r2SCAN+rVV10 run on RbAlS3 (space group Cc) finished: ΔHf = -1.18 eV per atom